Computed values

Within transition-state theory on rev-vdW-DF2//r2SCAN+rVV10, the reaction ZrCl4 → ZrCl3* + Cl* (dissociative adsorption) on uncovered Ge(100)-p(2×2) with buckled surface dimers (lateral cell area of 1.28 nm²) (remark: r2SCAN+rVV10 missed its lab check on barriers) is found to have a log10 of the rate constant of crossing the barrier in s⁻¹ (from the adsorbed state, 100 °C) of 10.0, a log10 of the rate constant of crossing the barrier in s⁻¹ (from the adsorbed state, 200 °C) of 10.6, a log10 of the rate constant of crossing the barrier in s⁻¹ (from the adsorbed state, 300 °C) of 10.9 and a log10 of the rate constant of crossing the barrier in s⁻¹ (from the adsorbed state, 400 °C) of 11.2.
The reaction O-SnCl3* + H2O → O-SnCl2(OH)* + HCl (co-reactant's ligand exchange; following O-H* + SnCl4 → O-SnCl3* + HCl; the grafted Sn is bonded to one O and one OH of the surface) on hydroxylated rutile SnO2(110), with 4.7 terminal OH and 4.7 bridging OH per nm² (1.29 nm² cell) was studied in transition-state theory on rev-vdW-DF2//r2SCAN+rVV10 (remark: r2SCAN+rVV10 missed its lab check on barriers; sensitive to the slab's thickness; the products lie above the transition state), where its log10 of the rate constant of crossing the barrier in s⁻¹ (from the adsorbed state, 300 °C) equals 5.3 and its log10 of the rate constant of crossing the barrier in s⁻¹ (from the adsorbed state, 400 °C) equals 6.4.
The reaction O-H* + ZnEt2 → O-ZnEt* + C2H6 (first ligand exchange) on hydroxylated bixbyite Y2O3(111), with 3.1 bridging OH per nm² (1.94 nm² cell) was studied in transition-state theory on ωB97M-V//r2SCAN+rVV10 (remark: r2SCAN+rVV10 missed its lab check on barriers), where its log10 of the rate constant of crossing the barrier in s⁻¹ (from the adsorbed state, 100 °C) equals -2.8, its log10 of the rate constant of crossing the barrier in s⁻¹ (from the adsorbed state, 200 °C) equals 0.5, its log10 of the rate constant of crossing the barrier in s⁻¹ (from the adsorbed state, 300 °C) equals 2.6 and its log10 of the rate constant of crossing the barrier in s⁻¹ (from the adsorbed state, 400 °C) equals 4.1.
The reaction O-H* + O-GeH3* → (O)2GeH2* + H2 (later ligand exchange; following O-H* + Ge2H6 → O-GeH3* + GeH4; the grafted Ge is bonded to one O of the surface; GeH3 = germyl) on non-crystalline SiO$_2$ with 4.1 surface OH per nm² (lateral cell area of 1.45 nm²) was studied in transition-state theory on ωB97M-V//r2SCAN+rVV10 (remark: r2SCAN+rVV10 missed its lab check on barriers; may be largely strain; one patch of a glass that a learned potential made), where its log10 of the rate constant of crossing the barrier in s⁻¹ (100 °C) equals -16.8, its log10 of the rate constant of crossing the barrier in s⁻¹ (200 °C) equals -10.8, its log10 of the rate constant of crossing the barrier in s⁻¹ (300 °C) equals -6.9 and its log10 of the rate constant of crossing the barrier in s⁻¹ (400 °C) equals -4.2.
Within transition-state theory on RPBE//r2SCAN+rVV10, the reaction Ga(C2H5)3(g) + NH2* → NH(Ga(C2H5)2)* + C2H6(g) (exchange with a surface group; the two bonds swap partners) at a surface In atom on otherwise clean InN(10-10) (a neighbouring N bears H, 1.61 nm² cell) (remark: not checked against measurements; a higher saddle may lie on the way; other bonds change too; the surface rearranged as it relaxed) is found to have a log10 of the rate constant of crossing the barrier in s⁻¹ (from an intermediate, 400 °C) of -5.4, a log10 of the rate constant of crossing the barrier in s⁻¹ (from an intermediate, 550 °C) of -2.0 and a log10 of the rate constant of crossing the barrier in s⁻¹ (from an intermediate, 700 °C) of 0.3.
Within transition-state theory on rev-vdW-DF2//r2SCAN+rVV10, the reaction Si-H* + Si2Cl6 → Si-Si(SiCl3)Cl2* + HCl (ligand exchange on a hydrogen-ended surface; SiCl3 = trichlorosilyl) on Si(110), with one H on each top Si atom (1.25 nm² cell) (remark: not checked against measurements) is found to have a log10 of the rate constant of crossing the barrier in s⁻¹ (from the adsorbed state, 300 °C) of -7.1 and a log10 of the rate constant of crossing the barrier in s⁻¹ (from the adsorbed state, 400 °C) of -4.1.
Within transition-state theory on RPBE//r2SCAN+rVV10, the reaction CH3* + H* → CH4(g) (recombinative desorption) at two bonded surface atoms (Ga-CH3 and As-H) on otherwise clean GaAs(110), strained by −3.0% in its plane (1.27 nm² cell) (remark: r2SCAN+rVV10 missed its lab check on barriers; a higher saddle may lie on the way) is found to have a log10 of the rate constant of crossing the barrier in s⁻¹ (400 °C) of 2.6, a log10 of the rate constant of crossing the barrier in s⁻¹ (550 °C) of 4.4 and a log10 of the rate constant of crossing the barrier in s⁻¹ (700 °C) of 5.8.
The reaction O-H* + O-InMe2* → (O)2InMe* + CH4 (later ligand exchange; following O-H* + InMe3 → O-InMe2* + CH4; the grafted In is bonded to two O of the surface) on hydroxylated m-HfO$_2$(001) with 7.6 bridging OH per nm² (lateral cell size 1.06 nm²) was studied in transition-state theory on RPBE//r2SCAN+rVV10 (remark: r2SCAN+rVV10 missed its lab check on barriers), where its log10 of the rate constant of crossing the barrier in s⁻¹ (100 °C) equals 1.4, its log10 of the rate constant of crossing the barrier in s⁻¹ (200 °C) equals 4.1, its log10 of the rate constant of crossing the barrier in s⁻¹ (300 °C) equals 5.8 and its log10 of the rate constant of crossing the barrier in s⁻¹ (400 °C) equals 7.0.
Within transition-state theory on r2SCAN+rVV10, the reaction SiH3Cl(g) → SiH2Cl* + H* (dissociative adsorption) at neighbouring atoms of two dimers in one row (bare Ge and bare Ge) on clean Si(001)-2x1 (lateral cell area of 2.36 nm²) (remark: this method missed its lab check on barriers; a state with two lone dangling bonds may have a lower, spin-polarized form) is found to have a log10 of the rate constant of crossing the barrier in s⁻¹ (from the adsorbed state, 400 °C) of 7.7 and a log10 of the rate constant of crossing the barrier in s⁻¹ (from the adsorbed state, 600 °C) of 8.5.
The reaction AsH2C(CH3)3(g) + CH3* → AsHC(CH3)3* + CH4(g) (exchange with a surface group; the molecule's H atom bonds to the surface group's C atom, and the rest of the molecule stays on the surface) at a surface In atom on otherwise bare InSb(110) (neighbouring Sb atom carrying H, lateral cell area 1.80 nm²) was studied in transition-state theory on ωB97M-V//r2SCAN+rVV10 (remark: not checked against measurements), where its log10 of the rate constant of crossing the barrier in s⁻¹ (from the adsorbed state, 300 °C) equals 0.7, its log10 of the rate constant of crossing the barrier in s⁻¹ (from the adsorbed state, 400 °C) equals 2.5 and its log10 of the rate constant of crossing the barrier in s⁻¹ (from the adsorbed state, 500 °C) equals 3.8.
The reaction B2H6 → H* + B2H5* (dissociative adsorption) on TiN(100) surface, no adsorbates or surface termination groups (lateral cell area of 1.16 nm²) was studied in transition-state theory on rev-vdW-DF2//r2SCAN+rVV10 (remark: r2SCAN+rVV10 missed its lab check on barriers; a lower path may exist), where its log10 of the rate constant of crossing the barrier in s⁻¹ (from the adsorbed state, 300 °C) equals -0.5 and its log10 of the rate constant of crossing the barrier in s⁻¹ (from the adsorbed state, 400 °C) equals 1.6.
Within transition-state theory on r2SCAN+rVV10, the reaction Ru(EtCp)2 → C14H17Ru* + H* (dissociative adsorption) on unpassivated Ir(111) surface (lateral cell area of 1.02 nm²) (remark: this method missed its lab check on barriers; a lower path may exist; other bonds change too) is found to have a log10 of the rate constant of crossing the barrier in s⁻¹ (from the adsorbed state, 100 °C) of 3.8, a log10 of the rate constant of crossing the barrier in s⁻¹ (from the adsorbed state, 200 °C) of 5.7, a log10 of the rate constant of crossing the barrier in s⁻¹ (from the adsorbed state, 300 °C) of 6.9 and a log10 of the rate constant of crossing the barrier in s⁻¹ (from the adsorbed state, 400 °C) of 7.7.